DFT results

With r2SCAN, we obtain for SnSiS4 (I-4, tetragonal) (remark: doubtful) an electron effective mass of 0.51 electron masses.
Calculations on SrRh2Sn2 (I4/mmm, tetragonal) with PET-OMAD-S (machine-learned potential) (remark: without LO-TO splitting) yield a highest zone-center phonon of 227 cm⁻¹.
With PBEsol, we obtain for Cu2IrHg (P4/mmm) (on the lattice of Cu2IrZn) a lowest optical phonon at the zone centre (negative if imaginary) of 106.1 cm⁻¹.
Calculations on LaMgNi2Ga2 (P-3m1, trigonal) with AM05 yield a volume of 18 Å³ per atom.